First-principles data

compound, case, theory, remark, IIR per cell (E ⊥ surface) [km/mol]
low-cristobalite SiO2(101) (single-silanol coverage: 4.9 nm⁻²), "band of the O-H stretch of OH bonded to Hf (the highest in wavenumber of 3 such; one mode per cell) at the reacting site before the step Hf-O-H* + TiCl4 → Hf-O-TiCl3* + HCl (earlier: HfCl4 binds at O-H and loses Cl as HCl, then H2O replaces the grafted group's Cl with OH, releasing HCl (three times)), simulation cell of 1.6 nm²", r2SCAN+rVV10, not checked against measurements, 100